First-principles data

SOCl2 on the bare p(2×2)-reconstructed Si(100) surface with buckled dimers, coverage 0.85 per nm², intact; r2SCAN+rVV10 (remark: at best metastable, as a reacted form is lower in r2SCAN+rVV10; a bond of the surface opens; some Bader basins are ill defined); net Bader charge on the adsorbate -1.74 e
the reaction CH3C(O)CHCCH2* → CH3CCHCCH2* + O* on Al/Sc-terminated Al3Sc(111); rev-vdW-DF2; C-O distance in the transition state (breaking bond) 1.85 Å; magnitude of the transition state's imaginary frequency (rigid slab) 407 cm-1; net Bader charge on the adsorbate in the transition state -3.09 e; zero-point correction to the forward barrier -0.02 eV
the aqueous cleavage of the In-N bond of [In(OH)3-NH2]⁻ (a cluster model of InN in an alkali) by HCl, 3 further explicit waters, etchant at 1 mol/L, its parts already together, a path on which the metal first binds the new group; ωB97M-V/SMD//B3LYP-D4 (remark: this method missed its lab check; the change with temperature is unreliable; the metal has fewer neighbors than in many solids, so may react far more easily than its film; the metal may hold too few waters; ωB97M-V's barriers on metals are below measured ones); Gibbs energy barrier at 80 °C (largest rise from the reactants or any minimum reached first) 38.2 kJ/mol; log10 of the Eyring rate per bond in s⁻¹ (80 °C, 1 mol/L of preassociated etchant) 7.2
elementary step PH2* → PH* + H* at the Ni/Si-terminated (111) surface of NiSi; harmonic transition-state theory on RPBE//rev-vdW-DF2 (remark: the surface itself rearranges); log10 of the forward rate constant in s⁻¹ (200 °C) 8.8; log10 of the forward rate constant in s⁻¹ (300 °C) 9.4; log10 of the forward rate constant in s⁻¹ (400 °C) 9.9; log10 of the backward rate constant in s⁻¹ (300 °C, per site at unit coverages) 5.5
V_O defect in amorphous In-Zn oxide, In/Zn = 5/1, mean over samples; r2SCAN + transition-state theory (remark: a learned potential made the glass; not checked against measurements); activation energy of the defect's diffusivity (charge +2, 100 to 400 °C) 1.15 eV
single Ru atom on freestanding 1T-PtS2 monolayer with one S vacancy in the top S layer; rev-vdW-DF2 on r2SCAN+rVV10 geometries (remark: the same calculation in r2SCAN+rVV10 missed its lab check); binding energy (at its deepest site, against the free atom, positive if bound) 4.81 eV; energy relative to the free atom (at the transition state for passing through) -3.20 eV; energy relative to an adatom on the pristine sheet (at its deepest site) -1.15 eV; energy relative to an adatom on the pristine sheet (at the transition state for passing through) 0.45 eV
the Al vacancy on Au-terminated fluorite AuAl2(100), ideal cut, lowest-energy termination; RPBE + transition-state theory with r2SCAN vibrations (remark: the same calculation in r2SCAN missed its lab check on pure metals' adatoms; its lowest form is 2 × Al vacancy plus Al adatom; a lower form of the defect may exist; this ideal face wouldn't be stable in equilibrium); log10 of the defect's own diffusion coefficient in cm²/s at 300 °C -8.0; log10 of the surface mass-transport diffusivity δD in cm³/s at 100 °C (stoichiometric crystal) -21.0; log10 of the surface mass-transport diffusivity δD in cm³/s at 300 °C (stoichiometric crystal) -16.9; log10 of the surface mass-transport diffusivity δD in cm³/s at 400 °C (stoichiometric crystal) -15.8
hydroxylated m-HfO2(-111) (2.3 terminal OH and 2.3 μ-OH per nm²), band of the bend of OH bonded to two Hf (the higher in wavenumber of 2 such; one mode per cell) at the reacting site before the step OH* + CF3COOH → O2CCF3* + H2O, 1.3 nm² cell; PBEsol (remark: such values missed their lab check in r2SCAN+rVV10); harmonic wavenumber 1147 cm-1
TiSi [Pnma], P on Si's site; RPBE (remark: not checked against measurements); formation energy relative to that of P's most stable site (extreme Ti-rich limit, where a native defect costs no energy) 0.00 eV; formation energy relative to that of P's most stable site (extreme Si-rich limit, where a native defect costs no energy) 0.02 eV; formation energy relative to that of P's most stable site (chemical potentials midway between their two extremes) 0.00 eV
ZrO2 (polar orthorhombic Pca2₁) doped with Y on 6.25% of the cation sublattice and charge-balanced by vacancies on 1.56% of O sites, (001) film at 0% biaxial strain, one quasi-random Zr30Y2O63 cell; r²SCAN (remark: not checked against measurements); lattice constant a 5.296 Å; lattice constant b 5.088 Å; lattice constant c 5.126 Å
Ge, potassium at an interstitial site, with the pure elements as reservoirs; r2SCAN with HSE06 band edges (remark: an unsure finite-size correction; a lower state may be missing; not checked against measurements); formation energy with Fermi level in mid gap 3.05 eV; most stable charge with Fermi level in mid gap 1 e
HCl on unpassivated, bare W(110), coverage 0.88 per nm², intact; r2SCAN+rVV10 (remark: at best metastable, as a reacted form is lower in r2SCAN+rVV10); shortest bond from adsorbate Cl to surface W 2.67 Å; largest change in Cl-H bond length on adsorption 0.016 Å
OH⁻ attack on a Si(OH)3-GeH3 cluster representing SiGe with Si–Ge bond rupture in aqueous medium, 3 further explicit waters, etchant at 1 mol/L, associative path; ωB97M-V/SMD//B3LYP-D4 (remark: this method missed its lab check); Gibbs energy of the product complex relative to the separated reactants (25 °C) -106.1 kJ/mol
ZrO2 glass, reaction Zr-O + H2 → Zr-H + H-O of one molecule with one Zr-O bond, at one 2.02 Å bond picked as typical, with the attacked Zr bonded to 7 O, and the leaving O to 3 Zr at angles of 107° and 145° to the bond; r2SCAN+rVV10 (remark: this method missed its lab check on reaction energies; a learned potential made the glass; other bonds change too; the search is unsure in glasses with a metal; the attacked bond doesn't fully break); reaction energy (from the free gas and the empty glass, negative if favourable) 1.25 eV
6.25 cat.% Al + 6.25 cat.% Gd co-doped tetragonal ZrO2 (P42/nmc) with compensating O vacancies on 3.12% of O sites, stress-free, one quasi-random Zr28Al2Gd2O62 cell; r²SCAN (remark: the same calculation in r2SCAN+rVV10 missed its lab check; a more distorted form of the stress-free polar phase is lower); energy relative to the polar Pca21 phase -53.9 meV per formula unit
TaN [P-6m2], Cu migration by the vacancy mechanism, on Ta's site, paired with a vacancy of Ta; PBEsol on r2SCAN geometries (remark: not checked against measurements); solute-vacancy binding energy (positive if they attract) 0.57 eV
otherwise hydrogen-terminated Si(001) 2x1 surface, reaction SiH3* → SiH* + H2(g) (elimination from an adsorbed fragment; the group's H leaves with one of its own H atoms) at the two atoms of one dimer (Ge-SiH3 and Ge-H), 2.36 nm² cell; ωB97M-V//r2SCAN+rVV10 with a CCSD(T) cluster correction (remark: not checked against measurements); activation barrier 2.33 eV
a-InGaZnO4 model prepared by cooling at 270 K/ps, O atom (bonded to 2 In and 2 Ga; to 1 In and 2 Ga without the defect; 2.90 Å from the defect) at interstitial H (charge -1; as H on metal; nearest metals Ga at 1.6 Å, Zn at 2.3 Å, Zn at 2.5 Å, In at 3.1 Å and Ga at 3.1 Å); HSE06 on r2SCAN geometries (remark: such values missed their lab check; a learned potential made the glass; usually not the lowest form at this charge); quadrupole coupling C_Q of ¹⁷O 4.16 MHz
β-Ga2O3 [C2/m], Zn on Ga's site, in its lowest form at each charge; HSEsol (remark: not checked against measurements); relaxation volume (charge 0) 3.2 Å³
beta-Si3N4, substitutional phosphorus on the nitrogen site, charge -1, spin 1/2, on the N site with 3 Si at a mean 1.74 Å, about C1 symmetry, nucleus: N with 3 Si at 1.70 to 1.76 Å, 1.76 Å from the atom with the most spin; HSE06 (remark: this charge is never the stable one); net p spin on the atom (in its PAW sphere) 0.019 electrons
conversion of CH3C(O)OOH and SiH2(OH)(SiH2SiH3) to CH3COOH and SiH2(OH)(OSiH2SiH3) in an aqueous medium, undissociated molecules at 1 mol/L in pure water, no explicit solvent; ωB97M-V/SMD//B3LYP-D4 (remark: checked against only a few measurements); Gibbs energy of reaction at 25 °C -526.7 kJ/mol; electronic energy of reaction -535.6 kJ/mol
Sigma-3 (110)/(114)[1-10] asymmetric tilt grain boundary in face-centered cubic Ir; PBEsol (remark: the same calculation in r2SCAN missed its lab check); grain boundary energy 1.217 J/m²
bixbyite Y2O3, substitutional zinc on the yttrium site, on the 24d site with 6 O neighbours at a mean 2.28 Å; r²SCAN (remark: the spin is unsure); unpaired electrons (charge +2) 1; unpaired electrons (charge 0) 1; unpaired electrons (charge -1) 0.0; unpaired electrons (charge -3) 0.0; local moment on the Zn atom (charge +2, in its PAW sphere) 0.01 μB
dissociation step *CH3NC(CH3)NC → *CH3CNCH3 + *CN on the (110) facet of NiAl terminated by both Al and Ni; RPBE//rev-vdW-DF2; activation barrier from the adsorbed reactant 1.16 eV